When thermal atomic layer deposition of TiAl on Al-terminated γ-TiAl(110) using Ti(N(CH₃)₂)4 followed by AlI₃ and then H₂ (doses: 10 Pa for 2 s then 100 Pa for 10 s then 100 Pa for 10 s, with 5 s purges) is calculated with a mean-field microkinetic model on RPBE//rev-vdW-DF2 (worse than guessing on published processes) (remark: this model missed its lab check; the model has no sink for the precursor's carbon, so any that stays limits growth; saturation is unsure, as dense layers rebuild the surface; no growth of TiAl; that may be false, as this functional puts deposition too far uphill), the net growth per cycle (GPC) of Al at 100 °C is 0.00 atoms/nm², the net growth per cycle (GPC) of Ti at 100 °C is 0.00 atoms/nm², the net growth per cycle (GPC) of Al at 200 °C is -0.026 atoms/nm² and the net growth per cycle (GPC) of Ti at 200 °C is -0.027 atoms/nm².
We ran a mean-field microkinetic model on rev-vdW-DF2 (worse than guessing on published processes) on thermal ALD of Al3Ti on Al-terminated Al3Ti(110) from Ti(C6H6)2, then Al(CH3)3 (doses: 10 Pa for 2 s then 100 Pa for 10 s, with 5 s purges) (remark: this model missed its lab check; the model has no sink for the precursor's carbon, so any that stays limits growth; saturation is unsure, as dense layers rebuild the surface; no growth of Al3Ti, with solid C favoured; that may be false, as this functional puts deposition too far uphill; not yet steady) and found that its net growth per cycle (GPC) of Al at 100 °C is 0.00 atoms/nm², its net growth per cycle (GPC) of Ti at 100 °C is 0.00 atoms/nm², its net growth per cycle (GPC) of Al at 300 °C is 0.0075 atoms/nm² and its net growth per cycle (GPC) of Ti at 300 °C is 0.00 atoms/nm².